First-principles data

compound, system, functional, remark, result
Ge–H bond oxidation in Ge(GeH3)2(OH)-H (germanium cluster model) by aqueous peracetic acid (PAA), "3 extra explicit waters, c(etchant) = 1 mol/L, oxidation in one step", r2SCAN-D4/SMD//B3LYP-D4, "this method missed its lab check; B3LYP-D4 and ωB97M-V disagree, so the saddle may be misplaced; ωB97M-V's barriers for Ge and SiGe are far above those from measured etch rates", "Gibbs energy barrier at 25 °C (largest rise from the reactants or any minimum reached first) 52.8 kJ/mol; log10 of the Eyring rate per bond in s⁻¹ (25 °C, 1 mol/L of etchant) 3.5"
the aqueous cleavage of the Si-O bond of Si(OH)3-OSiH3 (a cluster model of SiO2) by OH⁻ with N(CH3)4⁺, "3 further explicit waters, etchant at 1 mol/L, its parts already together, associative path", PBE0-D3(BJ)/SMD//B3LYP-D4, this method missed its lab check, "Gibbs energy barrier at 25 °C (largest rise from the reactants or any minimum reached first) 59.3 kJ/mol; log10 of the Eyring rate per bond in s⁻¹ (25 °C, 1 mol/L of preassociated etchant) 2.4"
aqueous-phase hydrolysis of the Si-O linkage by water in the SiF3-OSi(OH)3 cluster representing SiO2, "in neat water with 3 additional explicit waters, associative route", LC-ωPBE-D3(BJ)/SMD//B3LYP-D4, this method missed its lab check, "Gibbs energy barrier at 25 °C (largest rise from the reactants or any minimum reached first) 29.9 kJ/mol; log10 of the Eyring rate per bond in s⁻¹ (25 °C, in pure water) 7.6"
wet-etch step in which aqueous OH⁻ breaks the Si-N bond of the SiBN cluster model Si(NH2)3-NHBH2, "microsolvated by 3 extra waters, 1 mol/L etchant, associative route", ωB97M-V/C-PCM//B3LYP-D4, this method missed its lab check; ωB97M-V's Si-N barriers are far below those from measured etch rates, "Gibbs energy barrier at 25 °C (largest rise from the reactants or any minimum reached first) 73.1 kJ/mol; log10 of the Eyring rate per bond in s⁻¹ (25 °C, 1 mol/L of etchant) 0.0"
splitting of the Ge–N bond of Ge(OH)3-NHGe(OH)3 (a molecular model of the oxidised surface of germanium nitride) on reaction with H3PO4 in water, "microsolvated by 3 extra waters, 1 mol/L etchant, associative route", PBE0-D3(BJ)/SMD//B3LYP-D4, this method missed its lab check, "Gibbs energy barrier at 25 °C (largest rise from the reactants or any minimum reached first) 16.3 kJ/mol; log10 of the Eyring rate per bond in s⁻¹ (25 °C, 1 mol/L of etchant) 9.9"
aqueous silicon nitride etch step in which water breaks the Si-N bond of the model cluster Si(NH2)2F-NHSiH3 with the help of F⁻, "1 M etchant plus 3 more explicit water molecules, associative channel, second alternative to the lowest channel identified", PBE0-D3(BJ)/SMD//B3LYP-D4, this method missed its lab check; ωB97M-V's Si-N barriers are far below those from measured etch rates, Gibbs energy barrier at 25 °C (largest rise from the reactants or any minimum reached first) 66.9 kJ/mol
H3PO4-assisted hydrolysis of the Si–N bond of Si(NH2)2-NH in the Si(NH2)2NH(SiH2NH) ring (a silicon nitride cluster model) in aqueous solution, "1 M etchant, 3 more waters treated explicitly, associative channel, distinct from the lowest-lying path found", ωB97M-V/C-PCM//B3LYP-D4, this method missed its lab check; ωB97M-V's Si-N barriers are far below those from measured etch rates, Gibbs energy barrier at 25 °C (largest rise from the reactants or any minimum reached first) 21.7 kJ/mol
HF attack on cluster-modeled low-k organosilicate (Si(CH3)3-OH) in water with Si-O bond rupture, "3 extra explicit H2O, [etchant] = 1 M, direct route, no adduct", LC-ωPBE-D3(BJ)/SMD//B3LYP-D4, this method missed its lab check, "Gibbs energy barrier at 25 °C (largest rise from the reactants or any minimum reached first) 95.2 kJ/mol; log10 of the Eyring rate per bond in s⁻¹ (25 °C, 1 mol/L of etchant) -3.9"